First-principles data

| Crystal | Space group | Case | Theory | Remark | ²⁹Si Fermi contact term [MHz] | ²⁹Si dipolar hyperfine coupling T (A∥ = a_iso + 2T) [MHz] |
|---|---|---|---|---|---|---|
| 4H-SiC | P63mc | interstitial H, 4H polytype, charge 0, spin 1/2, about C3v symmetry, nucleus: Si with 4 C at 1.88 to 1.90 Å, 3.65 Å from the atom with the most spin, mean of 3 alike | HSE | this charge is never the stable one; the isotropic part lacks core polarization | -8.78 | -0.67 |
| diamond cubic Si | Fd-3m | As on Si's site next to interstitial C, charge 0, spin 1/2, about Cs symmetry, nucleus: Si with 4 Si at 2.35 to 2.36 Å, 3.32 Å from the atom with the most spin, mean of 2 alike | r2SCAN on HSE06 geometries | sensitive to the k-mesh; the isotropic part lacks core polarization | -34.3 | -4.36 |
| sinoite (disilicon dinitride oxide) | - | silicon monovacancy, charge -3, spin 1/2, about C1 symmetry, nucleus: Si with 3 N at 1.63 to 1.77 Å and 1 O at 1.65 Å, 3.01 Å from the atom with the most spin | DD-PBE0 on HSE06 geometries | the isotropic part lacks core polarization | 8.72 | 0.42 |
| beta-silicon nitride | - | pair made of a nitrogen monovacancy and a germanium-for-silicon substitution, charge -2, spin 1/2, on the N site with 3 Si at a mean 1.74 Å, about Cs symmetry, nucleus: Si with 3 N at 1.75 to 1.80 Å and 1 Ge at 2.43 Å, 2.43 Å from the atom with the most spin, mean of 2 alike | PBEsol on HSE06 geometries | the isotropic part lacks core polarization | -153 | -9.33 |
| low quartz (silicon dioxide) | - | pair made of an interstitial fluorine atom and an aluminum-for-silicon substitution, charge +1, spin 1/2, about C1 symmetry, nucleus: Si with 4 O at 1.59 to 1.66 Å, 1.66 Å from the atom with the most spin | PBEsol on HSE06 geometries | a lower, rearranged state exists; HSE06, which gave the structure, may spread the hole too far; the isotropic part lacks core polarization | 16.6 | 0.13 |